Calculated properties

Within optB88-vdW//rev-vdW-DF2, atomic Cl adsorbed on Si-terminated TaSi2(10-12) precovered with 5.9 Si per nm² (1.53 nm² cell) (remark: the same calculation in rev-vdW-DF2 missed its lab check on clean surfaces; the search may have missed a lower arrangement of the layer) is found to have an adsorption energy ΔE_ads (exothermic negative) of -3.40 eV and a change in adsorption energy relative to the clean surface (positive = weaker binding) of 0.17 eV.
MoCp2Cl2 adsorbed on Mo(110) precovered with 9.1 CO per nm² (1.75 nm² cell) was studied in optB88-vdW//rev-vdW-DF2 (remark: the same calculation in rev-vdW-DF2 missed its lab check on clean surfaces; an adsorbed state may be short-lived), where its adsorption energy ΔE_ads (exothermic negative) equals -2.24 eV.
Within RPBE//rev-vdW-DF2, Al(C2H5)3 adsorbed on Al/Sc-terminated Al3Sc(111) precovered with 2.5 (MeCp) per nm² (2.03 nm² cell) (remark: the same calculation in rev-vdW-DF2 missed its lab check on clean surfaces; the surface itself rearranges; may include a further rebuilding of the surface) is found to have an adsorption energy ΔE_ads (exothermic negative) of 0.34 eV.
SiHCl3 adsorbed on hydroxylated hexagonal La2O3(0001), with 10.0 OH per nm² (coverage 0.83 per nm², intact) was studied in RPBE-D3//r²SCAN+rVV10 (remark: not checked against measurements; one of several forms of this termination; the surface is metastable, as it has a lower form; at best metastable, as a reacted form is lower in r2SCAN+rVV10), where its adsorbate binding energy E_b (more negative = stronger binding) equals -1.83 eV.